Simulation summary

YZnSn$_{2}$ in P4/nmm, tetragonal; r²SCAN-L (remark: doubtful: it includes the strain energy of another functional's geometry); formation enthalpy -0.44 eV per atom
Ni$_{2}$SiO$_{4}$ spinel, pressurized to 5 GPa; mBJ; calculated VBM–CBM gap 4.41 eV
double perovskite La$_{2}$FeCoO$_{6}$ in R$\bar{3}$, rhombohedral, -0.75% uniaxial deformation along [0001]; B3PW91; net magnetic moment μ 0.50 Bohr magnetons per atom
Ni$_{3}$Cu$_{3}$Ga$_{2}$ in Pmmm, orthorhombic, biaxial ε$_{∥}$ = +1.5%, (010) plane; DFT (PBEsol); volume 11.5 Å^3/atom
CoAl$_{6}$Ge$_{2}$ in P$\bar{6}$, hexagonal, -1.5% uniaxial deformation along [11$\bar{2}$0]; r2SCAN meta-GGA; c 3.785 Å; density ρ 4.169 g cm⁻³; nearest-neighbor distance averaged over all atoms 2.441 Å; shortest Co nearest-neighbour distance 2.341 Å; largest Co–ligand distance in the first coordination shell 2.495 Å; mean lateral strain ε$_{lat}$ 0.484 %
Cd$_{3}$BeS$_{2}$Te$_{2}$ in Pm, monoclinic, biaxial ε$_{∥}$ = +0.75%, (001) plane; LC-ωPBE; calculated VBM–CBM gap 6.11 eV
Hf$_{4}$NbN$_{4}$ in I4/m, tetragonal; r2SCAN meta-GGA; c$_{33}$ 499.4 GPa; c$_{44}$ 133.6 GPa; Poisson's ratio from the Hill-averaged bulk and shear moduli 0.249; longitudinal acoustic velocity (polycrystalline average) 6.011 km s⁻¹; polycrystalline transverse sound velocity 3.476 km s⁻¹; θ$_{D}$ from elastic constants 494.1 K
MgSn2Se3 in C2/m, C2/m order; MACE-MPA-0 (machine-learned potential); formation enthalpy -0.66 eV per atom
InAlWSe$_{6}$ in P$\bar{3}$1c, trigonal; PET-MAD-S 1.6 (machine-learned potential); c$_{44}$ 20.25 GPa; Poisson's ratio from the Hill-averaged bulk and shear moduli 0.326; longitudinal acoustic velocity (polycrystalline average) 4.020 km s⁻¹; polycrystalline transverse sound velocity 2.043 km s⁻¹; θ$_{D}$ from elastic constants 238.7 K
C$_{6}$H$_{9}$BF$_{3}$NO in P2$_{1}$/c, monoclinic; r²SCAN+D3(BJ); polycrystalline shear modulus in the Voigt-Reuss-Hill approximation 7.83 GPa; modulus of elasticity (Hill average) 20.19 GPa; Poisson's ratio from the Hill-averaged bulk and shear moduli 0.289
Sb$_{2}$Se$_{3}$, atomically thin sheet; HSE06@PBE; CBM depth below vacuum 4.13 eV
KBe$_{2}$BO$_{3}$H$_{2}$ in R32, rhombohedral; DFT (PBEsol); formation enthalpy -1.78 eV per atom
BaPdRuGe$_{2}$ in I$\bar{4}$m2, tetragonal; MACE-MPA-0 (machine-learned potential); lowest optical phonon frequency at Γ (imaginary shown as negative) 73.94 cm^-1
Ti$_{5}$Li$_{3}$ in P4/mmm, tetragonal; DFT (PBEsol); density ρ 3.102 g cm⁻³; nearest-neighbor distance averaged over all atoms 2.693 Å; lattice parameter along the a axis 2.693 Å; c 19.20 Å; average of the 12 shortest interatomic distances from the Li site 3.019 Å
ordered VSnS$_{3.5}$Se$_{0.5}$ in P3m1, trigonal, pressurized to 1 GPa; HSE06 hybrid DFT (remark: doubtful: the average over energy may be far from the value at the Fermi level itself, and can even change the other way); D(E) averaged from about 0.4 eV below to about 0.4 eV above E$_{F}$ 0.071 states/eV per atom
VWMoSe6 in P3m1, on the lattice of NbWMoSe6; HSE06 hybrid DFT; D(E) averaged from about 0.2 eV below to about 0.2 eV above E$_{F}$ 0.031 states/eV per atom; spin polarization around the Fermi energy 39.59 %; largest single-site spin moment (m$_{max}$) 1.327 μB